Computed values

formula; symmetry; system; measured; functional; remark; result
rhombohedral SnPbSc2O6; R-3; -; -; GGA-PBE; -; static εr 21.3
trigonal SnHg2Se2Te; P3m1; at 1.5 GPa; -; GGA-PBE; -; volume 26.1 Å3/atom
orthorhombic In5P2As2Sb; Imm2; +3% biaxial strain in the (001) plane, other dimensions held; -; GGA-PBE; -; "strain energy per atom 16.75 meV/atom; mean in-plane stress (negative in compression) 2.849 GPa"
4H-strontium manganite; -; -; SrMnO3 (cubic perovskite, Pm-3m): ordered moment = 2.6 μB (for Mn); GGA-PBEsol; not the ground state; max. atomic spin moment ms 2.637 μ_B
hexagonal ordered Ge1.5Si1.5N4; P-6; -1% biaxial strain in the (0001) plane; -; GGA-PBEsol; -; volume 11.2 Å3/atom
monoclinic Rb2GeSe3; C2/m; -0.8% uniaxial strain along [001]; -; PBE0@PBE; -; calculated minimum vertical band gap 3.231 eV
triclinic SnRb4O4; P-1; -; -; SCAN; doubtful; hole conductivity effective mass (directional harmonic mean) 3.362 m0
trigonal ordered MoS0.5Se1.5; P-3m1; -; -; HSE06@PBE; -; calculated band gap 1.02 eV
Ba2HfPbO6; P4/mmm; -0.75% biaxial strain in the (001) plane; -; GGA-PBEsol; -; "lattice parameter a 4.179 angstrom; c lattice constant 8.438 angstrom; density 8.522 g/cc; average nearest-neighbor distance 2.248 angstrom; minimum distance from Ba to its nearest neighbors 2.950 angstrom; longest center-to-vertex distance in the Ba coordination polyhedron 2.988 angstrom"
hexagonal GaInZn4O7; P6_3/mmc; +1.2% biaxial strain in the (0001) plane; -; PET-OMat-S (machine-learned potential); -; volume 12.5 Å3/atom
rhombohedral HgB2ZrO6; R-3; -; -; GGA-PBE; -; volume 11.7 Å3/atom
WMo2Si6; C222; +2% biaxial strain in the (010) plane; -; r²SCAN; -; "strain energy per atom 16.51 meV/atom; mean in-plane stress (negative in compression) 9.767 GPa"
trigonal HfTaN; P31m; -; -; PET-OMAD-S (machine-learned potential); -; "elastic modulus C44 129.7 GPa; ν_VRH 0.271; longitudinal sound velocity vl (polycrystalline) 5.039 km/s; polycrystalline transverse sound velocity 2.823 km/s; Debye characteristic temperature from elastic data 388.5 K"
orthorhombic VBa3F10; Cmcm; -; -; PBE+U; -; volume 15.7 Å3/atom
GeSi2N4; Pm; -1.6% biaxial strain in the (100) plane; -; GFN1-xTB (tight binding); -; "hole conductivity effective mass (directional harmonic mean) 2.083 m0; strain energy per atom 5.689 meV/atom; mean in-plane stress (negative in compression) -4.895 GPa"
Cu4Ag2GaSn; Amm2; +2% biaxial strain in the (010) plane; -; GGA-PBEsol; -; "density of electronic states g(E) within roughly 0.2 eV on either side of the Fermi level 0.272 states/eV per atom; strain energy per atom 2.348 meV/atom; mean in-plane stress (negative in compression) 0.877 GPa"
rhombohedral Mn2FeAgO6; R3; -; -; HSE; -; max. atomic spin moment ms 3.895 μ_B
In2Al2GaP5; C2; -; -; PET-OMat-S (machine-learned potential); -; ΔEf -0.43 eV atom⁻¹
Fe4N; Pm-3m; no spin; -; WC; doubtful: it includes the strain energy of another functional's geometry; E − EFM (reference started ferromagnetic) 229.1 meV per Fe atom
La3Pb; Pm-3m; -; -; GGA-PBEsol; -; "density of electronic states g(E) within roughly 0.2 eV on either side of the Fermi level 1.372 states/eV per atom; G_Hill 24.46 GPa; Young's modulus (Voigt–Reuss–Hill average) 62.41 GPa; elastic modulus C11 68.28 GPa; elastic modulus C12 35.39 GPa; elastic modulus C44 31.93 GPa"
Ti2CO2; I4/mmm; at 6 GPa; -; PBE+D3(BJ); -; volume 11.4 Å3/atom
trigonal ordered Si0.5Ge0.5; P3m1; +3.6% uniaxial strain along [11-20], other dimensions held; -; LDA; -; "strain energy per atom 13.71 meV/atom; uniaxial tensile stress (negative in compression) 5.730 GPa"
hexagonal GaAlBaO3Br2; P-62c; -; -; SevenNet-0 (machine-learned potential); without LO-TO splitting; ω_max(Γ) 808 cm-1
rhombohedral nickel bromide (NiBr2); R-3m; +2.4% biaxial strain in the (0001) plane, other dimensions held; -; PBE+D3(BJ); -; "average nearest-neighbor distance 2.555 angstrom; minimum distance from Ni to its nearest neighbors 2.555 angstrom; longest center-to-vertex distance in the Ni coordination polyhedron 2.555 angstrom"
tetragonal Th3Si2; P4/mbm; -1% biaxial strain in the (100) plane; -; SevenNet-l3i5 (machine-learned potential); without LO-TO splitting; ω_max(Γ) 318 cm-1
hexagonal MnFeGe; P6_3/mmc; -; -; GGA-PBE; -; net spin moment 1.49 μB/atom
PtCoB2; I-4m2; +1% biaxial strain in the (001) plane; -; LDA; -; calculated band gap 0.00 eV
rhombohedral Nb3Zr2C2N3; R3m; at 12 GPa; -; AM05; -; volume 10.8 Å3/atom
triclinic V8Zn3CoO16; P1; -; -; PBE+U; -; volume 11.2 Å3/atom
Sn2GeTe3; P-3m1; -0.8% biaxial strain in the (10-10) plane; -; GGA-PBEsol; -; "strain energy per atom 1.191 meV/atom; mean in-plane stress (negative in compression) -0.743 GPa"
orthorhombic CaKBr2I; Pmma; -; -; AM05; doubtful; hole conductivity effective mass (directional harmonic mean) 1.008 m0
otavite (cadmium carbonate); -; -; -; HSE06@PBE; -; calculated band gap 4.61 eV